Computed values

rev-vdW-DF2 run on splitting of CHCHCCO* into co-products CHCHC* and CO* on the (100) face of iridium (remark: not checked against measurements) finished: ΔE_rxn (species adsorbed separately) = -0.62 eV
RPBE at r2SCAN's lattice run on HfZrO₄ (HZO) [Pc, no. 7], Ga_Hf-Si_Hf complex, orthorhombic (polar), alternately stacked (001) planes of Hf and Zr, defect charge -1, C1 point symmetry finished: average distance between the defect Si atom and 4 neighboring O atoms = 1.676 Å
r²SCAN run on amorphous phase of In-Ga-Zn-O with 2:1:2 cation stoichiometry, O atom (bonded to 2 In, 1 Ga and 1 Zn; 3.91 Å from the defect) at an O vacancy holding two H (charge 0; as two H on metals; the missing O was bonded to 2 In and 1 Zn; nearest metals Zn at 2.0 Å, In at 2.1 Å, Zn at 2.9 Å, In at 3.1 Å and Zn at 3.4 Å) (remark: such values missed their lab check; a learned potential made the glass; includes a lasting rearrangement of the glass) finished: electric quadrupole coupling constant C_Q of the O-17 nucleus = -1.73 MHz, EFG tensor asymmetry = 0.69
LC-ωPBE-D3(BJ)/SMD//B3LYP-D4 run on combined attack of HF and H₃O⁺ on a GaF₂(H₂O)-OGa(OH)₂(H₂O) cluster representing Ga₂O₃ with Ga–O bond rupture in aqueous medium, 1 M pre-complexed etchant, +3 explicit H2O, new metal-ligand bond forms first (remark: this method missed its lab check; includes the metal's uptake of water; the metal may hold too few waters; forms with a further bridge, which can be much lower, were left out) finished: Gibbs free energy of the product complex relative to the separated reactants at 25 °C = -45.4 kJ mol⁻¹
DD-PBE0 on HSE06 geometries run on 4H-silicon carbide [P6₃mc, no. 186], B_Si-Mg_Si complex, 4H polytype, charge 0, spin 3/2, on the quasi-cubic site of Si and the quasi-cubic site of Si, about C1 symmetry, nucleus: B with 4 C at 1.67 to 1.77 Å, part of the defect, 1.67 Å from the atom with the most spin (remark: the ground state is unsure) finished: ¹¹B Fermi contact term A_iso = -6.64 MHz, ¹¹B anisotropic hyperfine constant b (A∥ = a + 2b) = 0.67 MHz, Voronoi spin population of the atom = 0.006 electrons
r²SCAN run on amorphous Ga-Zn mixed oxide with a molar Ga-to-Zn ratio of 2:1, O atom (bonded to 2 Ga and 2 Zn; to 1 Ga and 2 Zn without the defect; 3.30 Å from the defect) at an O vacancy (charge 0; the missing O was bonded to 3 Ga; nearest metals Ga at 1.3 Å, Ga at 1.8 Å, Ga at 2.9 Å, Zn at 3.4 Å and Ga at 3.5 Å) (remark: such values missed their lab check; a learned potential made the glass; includes a lasting rearrangement of the glass; the sign means little, as η is near 1) finished: electric quadrupole coupling constant C_Q of the O-17 nucleus = 1.60 MHz, EFG tensor asymmetry = 0.95
rev-vdW-DF2 run on Ta(NMe2)5 adsorbed on bare θ-TaN(0001), ending in Ta, coverage 1.12 per nm², reacted: split into TaC8H23N4 (on Ta), C2H6N (on Ta) and H (on Ta), 1 Ta-N and 1 C-H bonds opened (remark: the same calculation in r2SCAN+rVV10 missed its lab check; the surface is metastable, as it has a lower form; other products may be lower) finished: adsorption energy of the reacted state relative to the gas-phase molecule (negative if exothermic) = -4.19 eV
PBEsol on rescaled r2SCAN geometries run on excess oxygen atom in a-Cu₅₀Ta₅₀, in one cell, at the highest saddle of the easiest endless path, with nearby atoms Ta 1.98, Cu 2.02, Ta 2.06, Ta 2.18, Ta 2.46 Å away, without zero-point energy (remark: not checked against measurements; the glass itself settled at a site, which makes this unsure; a most stable site has a host atom moved to another place, and a lower one may have been missed; for H in metallic glasses such barriers are mostly above the measured ones; a learned potential made the glass) finished: E_a for diffusion = 2.17 eV
r2SCAN+rVV10//rev-vdW-DF2 run on RuOF4 adsorbed on Ru(0001) precovered with 15.7 Zn per nm², 1.02 nm² cell (remark: the same calculation in rev-vdW-DF2 missed its lab check on clean surfaces; an adsorbed state may be short-lived) finished: adsorption energy E_ads (negative = bound) = -3.72 eV
ωB97M-V/SMD//B3LYP-D4 with 12 explicit outer waters run on electrode reaction [TeOF₅(OH)]²⁻ + 2H⁺ + 2e⁻ ⇄ [TeF₅(OH)]²⁻ + H₂O (aqueous) (remark: the method's mean absolute error on like measurements is 0.19 V) finished: E⁰ vs. standard hydrogen electrode = 1.37 V
RPBE on rescaled r2SCAN geometries run on excess fluorine atom in a-W₃₆Si₁₄N₅₀, in one cell, at the highest saddle of the easiest endless path, with nearby atoms Si 1.92, W 2.13, N 2.16 Å away, without zero-point energy (remark: not checked against measurements; a cell of the glass isn't fully settled; the settled glass's own saddles weren't calculated, which makes the barrier unsure; for H in metallic glasses such barriers are mostly above the measured ones; a learned potential made the glass) finished: permeation activation energy E_P per atom with respect to F₂ gas = -0.56 eV, E_a for diffusion = 2.73 eV
HSE06 on r2SCAN+rVV10 geometries run on wurtzite-type AlN with magnesium substituted on 16.7% and titanium on 16.7% of the cation sites, (0001) film, -2% biaxial strain, one Al₃₂Mg₈Ti₈N₄₈ SQS, lowest-barrier unconstrained switching path found, 48 f.u. (remark: not checked against measurements) finished: energy barrier to polarisation reversal, ΔE_b = 76.6 meV per formula unit
HSE06 on r2SCAN geometries run on amorphous phase of In-Ga-Zn-O with 2:1:3 cation stoichiometry, In atom (bonded to 5 O; 3.77 Å from the defect) at interstitial H (charge +1; as a hydroxyl; nearest metals Ga at 2.5 Å, In at 2.5 Å, Ga at 2.8 Å, Zn at 2.9 Å and In at 2.9 Å) (remark: such values missed their lab check, which had only other elements; a learned potential made the glass) finished: C_Q(¹¹⁵In) = -150 MHz
r2SCAN+rVV10 run on OH-terminated amorphous SiO₂ (4.1 OH nm⁻²), band of the wag of CH2 bonded to two C (mixed with the wag of CH2 bonded to C and N; 2 modes per cell) at the reacting site after the step O-H* + SiMe3(NC4H8) → O-SiMe2(NC4H8)* + CH4, lateral cell size 1.5 nm² (remark: such values missed their lab check in r2SCAN+rVV10; one small patch, and a learned potential made the glass; the product may have lower forms) finished: harmonic frequency ω of the band's lowest-frequency mode = 1308 1/cm, harmonic wavenumber of the highest mode in the band = 1337 1/cm
LC-ωPBE-D3(BJ)/SMD//B3LYP-D4 run on wet-etch step in which HF in water breaks the Ge-O bond of the GeO₂ cluster model Ge(OH)₃-OGe(OH)₃, extra explicit waters: 6, etchant: 1 M, mechanism: associative (remark: this method missed its lab check; the change with temperature is unreliable) finished: log10 of the pseudo-first-order Eyring rate constant per bond in s⁻¹ at 80 °C and 1 mol/L etchant = 7.3
rev-vdW-DF2 run on Al(Me-amd)I2 adsorbed on Al-terminated NiAl(100), Me-amd: N,N'-dimethylacetamidinate (remark: this method missed its lab check; a bond is so stretched that an adsorbate may be little more than its pieces) finished: adsorption energy E_ads (negative = bound) = -3.68 eV, formation energy relative to Al(s), CH₄(g), NH₃(g), HI(g) and H₂(g) = -2.49 eV
HSE06 run on monoclinic hafnium oxide [P2₁/c, no. 14], N_O-Liᵢ complex, charge state -1, total spin 1/2, O site with CN = 4 (avg. O–Hf 2.20 Å), point group ≈ C1 (remark: this charge is never the stable one) finished: summed spin population Σρ(Hf) = 0.54 electrons, summed spin population Σρ(Li) = 0.16 electrons, summed spin population Σρ(N) = 0.00 electrons, summed spin population Σρ(O) = 0.30 electrons
DD-PBE0 on HSE06 geometries run on wurtzite aluminum nitride [P6₃mc, no. 186], Be_Al-Ca_Al complex, charge -1, spin 1/2, about C1 symmetry, nucleus: Al with 4 N at 1.88 to 1.90 Å, 4.35 Å from the atom with the most spin (remark: the isotropic part lacks core polarization) finished: ²⁷Al isotropic hyperfine coupling constant = 10.8 MHz, ²⁷Al anisotropic hyperfine constant b (A∥ = a + 2b) = 2.96 MHz
transition-state theory on RPBE//r2SCAN+rVV10 run on otherwise H-covered Si(001)-2×1, reaction SiHCl3(g) → SiHCl2* + Cl* (dissociative adsorption; SiHCl2 goes to the P atom and Cl to the Si atom) at the two atoms of one dimer (bare Si and bare P), 2.36 nm² cell (remark: r2SCAN+rVV10 missed its lab check on barriers) finished: common logarithm of the barrier-crossing frequency per free site, in s⁻¹, from the gas at 1 Torr and 400 °C = -8.7, common logarithm of the barrier-crossing frequency per free site, in s⁻¹, from the gas at 1 Torr and 600 °C = -6.4, common logarithm of the barrier-crossing frequency per free site, in s⁻¹, from the gas at 1 Torr and 800 °C = -5.0, common logarithm of the barrier-crossing frequency per free site, in s⁻¹, from the gas at 1 Torr and 1000 °C = -4.0
r2SCAN+rVV10 run on 2H-WSe₂ (P63/mmc) with a substitutional Sn_W density of 6.7×10²⁰ cm⁻³ (4.17% of the W sublattice), bulk layered structure, periodic neutral dopants, host r2SCAN+rVV10 lattice, Wyckoff site symmetry -6m2 (remark: not checked against measurements; another form is close in energy, and other methods may prefer it) finished: stress-free strain perpendicular to c = 0.747 %, dopant-induced linear strain normalized to dopant density = 6.02 Å³, calculated ΔE_g from dopant-induced strain only = -0.020 eV
r2SCAN-D4//rev-vdW-DF2 run on solid Ca(dme)(C5H5)2, molecular crystal, space group Fdd2, 2 formula units per primitive cell (remark: the same calculation in rev-vdW-DF2 missed its lab check on differences between like compounds) finished: static-lattice sublimation energy = 125.2 kJ mol⁻¹, molar sublimation enthalpy Δ_subH_m(298 K) = 119.0 kJ mol⁻¹, D4 vdW part of the vibrationless sublimation energy = 60.0 kJ mol⁻¹
DD-r2SCAN run on A-lanthanum oxide, F_O center, at the O site with 6 La neighbors (average distance 2.73 Å), spin moment 1 μB in the 0 charge state and 0 μB in the -1 charge state, with the -1 charge state in a metastable structure (remark: from an extrapolated curve; such barriers missed their lab check, and real ones can be far lower) finished: ΔE_b for electron capture, q = 0 (classical, from potential energy curves along the configuration coordinate) = 0.02 eV, nonradiative electron capture barrier in the Marcus approximation, charge state 0 before capture = 0.02 eV
HSE06-D3(BJ)//r2SCAN+rVV10 run on (110) surface of MgF₂, ligand transfer F* + SnCl4 → Cl* + SnFCl3, which hands Cl to a top Mg atom (originally bonded to 5 F), lateral cell area of 1.58 nm² (remark: not checked against measurements; the product has a lower form) finished: E_rxn, isolated reactants to isolated products = 1.48 eV, E_des of the gaseous product = 2.37 eV
r2SCAN+rVV10//rev-vdW-DF2 run on reaction H2O2* → 2 OH* on Rh(111) precovered with 2.5 Me-amd per nm², 1.57 nm² cell, Me-amd: N,N'-dimethylacetamidinate (remark: the same calculation in rev-vdW-DF2 missed its lab check on clean surfaces' barriers; the slab's lower magnetic state isn't used) finished: activation energy (E_a) relative to the adsorbed reactant state = 0.06 eV, reverse reaction barrier with respect to separately adsorbed products = 3.11 eV